Calculated properties

crystal & space group & functional & result \\
\hline
ordered LaHf0.5Ti0.5O3 & #14 & r²SCAN & formation energy -3.53 eV per atom \\
AgMg3InS5 & #12 & r²SCAN & density 4.06 g/cm³; cohesive energy 3.71 eV/atom \\